amorphous HfO2 with 6.7 OH per nm², surface O atom (bonded to 2 H and Hf; donating 2 H bonds to O; 2.9 Å below the adsorbate-free surface's top heavy atom) beside reacted BuPO3H2 (split into C4H10O3P (on Hf) and H (on O)), coverage 0.42 per nm² | r2SCAN ΔSCF on r2SCAN+rVV10 geometries (remark: its lab check passed, but had no case like this; one small patch, and a learned potential made the glass; other products may be lower) | O 1s BE (vs. E$_{vac}$ of the adsorbate-free surface, one-point calibration to experiment) 536.91 eV | ΔBE(O 1s) vs. the substrate peak 2.56 eV | initial-state contribution to the substrate-referenced oxygen 1s binding-energy shift 1.08 eV | relaxation contribution to the O 1s chemical shift with respect to the substrate peak 1.48 eV
hydroxylated (0001) surface of α-Al$_2$O$_3$ with a bridging OH density of 15.3 nm⁻², surface O atom (bonded to H and 2 Al, and to Zn of the adsorbate; 0.1 Å above the adsorbate-free surface's top heavy atom) beside the adsorbed product of the step O-H* + O-ZnEt* → (O)2Zn* + C2H6 (earlier: ZnEt2 binds at O-H and loses Et as C2H6), 0.73 nm⁻² coverage | HSE06 ΔSCF on r2SCAN+rVV10 geometries (remark: its lab check passed, but had no case like this; the product may have lower forms) | O 1s BE (vs. E$_{vac}$ of the adsorbate-free surface, one-point calibration to experiment) 536.96 eV | ΔBE(O 1s) vs. the substrate peak 2.81 eV